Calculated properties

Task: estimate the GW (G0W0 from PBE) result for zinc-blende AlP (F-43m).
Answer: calculated smallest direct gap 4.136 eV
Experiment gives AlP (F-43m) a smallest direct gap of 3.62 eV (zincblende, 300 K, excitonic gap, photoluminescence).

Task: estimate the PBE result for ZnBeSe2 (#160) ((0001)-plane biaxial strain: +1.5%, cell clamped out of plane).
Answer: calculated smallest direct gap 2.263 eV